crystal	system	theory	remark	activation barrier (from the adsorbed state) [eV]	transition-state energy (relative to the separated reactants) [eV]	reverse barrier (from the adsorbed products) [eV]	overall barrier (largest rise from any state to a later one, desorption included) [eV]
α-cristobalite SiO$_2$(101) with a single-silanol density of 4.9 nm⁻²	reaction O-Zr(NMe2)(OH)2* + H2O → O-Zr(OH)3* + HNMe2 (co-reactant's ligand exchange; following O-H* + Zr(NMe2)4 → O-Zr(NMe2)3* + HNMe2 and then O-Zr(NMe2)3* + H2O → O-Zr(NMe2)2(OH)* + HNMe2 and then O-Zr(NMe2)2(OH)* + H2O → O-Zr(NMe2)(OH)2* + HNMe2; the grafted Zr is bonded to one O and one OH of the surface), lateral cell size 1.63 nm²	HSE06-D3(BJ)//r2SCAN+rVV10	r2SCAN+rVV10 missed its lab check on barriers	0.41	-0.40	1.06	0.97